HSE06 run on NbIr [Pmma], Ti substituting for Ir (site 1 of 2), 1 in 12 (remark: doubtful: the average over energy may be far from the value at the Fermi level itself, and can even change the other way) finished: D(E) averaged from about 0.4 eV below to about 0.4 eV above E_F = 0.660 states/eV per atom
PBEsol run on GaAl2N2As [No. 156], neutral antisite nitrogen on the arsenic sublattice (NAs) (site 2 of 2), 48-atom cell finished: D(E) averaged from about 0.4 eV below to about 0.4 eV above E_F = 0.125 states/eV per atom